DFT results

## CoAl₂ [#225]
DFT (r2SCAN) results
elastic stiffness constant C44: 51.95 GPa
ν (Hill average): 0.310
longitudinal sound speed in the polycrystalline material: 6.869 km/s
S-wave velocity of the polycrystalline material: 3.607 km/s
elastic Debye temperature θD: 490.3 K

## RuPt [#51]
DFT (r2SCAN) results
average volume per atom: 14.5 Å^3/atom

## TiSn₂O₆ [#162], constrained to the ZrSn₂O₆ lattice
DFT (r2SCAN) results
mean distance to the closest neighbouring atom: 2.072 Å
mean distance d_avg of the 6 nearest atoms from the Ti site: 2.060 Å

## HfPtGe [#62], +1.5% biaxial strain parallel to (010)
DFT (PBEsol) results
elastic strain energy: 6.591 meV atom⁻¹
mean biaxial stress (tension positive): 4.086 GPa

## zircon-type YbAsO₄, +1.5% uniaxial strain parallel to [001]
DFT (r2SCAN) results
remark: 4f levels left out
elastic strain energy: 2.286 meV atom⁻¹
σ_uniaxial (tensile > 0): 4.109 GPa

## ordered In₀.₃₇₅Al₀.₆₂₅Sb₀.₈₇₅As₀.₁₂₅ [#160]
DFT (r2SCAN) results
enthalpy of formation: -0.25 eV per atom

## NaCaLaBr₆ [#143], constrained to the NaPbLaBr₆ lattice
DFT (PBEsol) results
elastic stiffness constant C33: 42.16 GPa
elastic stiffness constant C44: 18.27 GPa
ν (Hill average): 0.311
longitudinal sound speed in the polycrystalline material: 3.277 km/s
S-wave velocity of the polycrystalline material: 1.715 km/s
elastic Debye temperature θD: 188.0 K

## ordered AuCd₀.₅Zn₀.₅ [#123], input structure: Cmmm, No. 65
vdW-DF3-opt2 results
remark: doubtful
mean carrier speed at the Fermi energy: 14.00 10⁵ m/s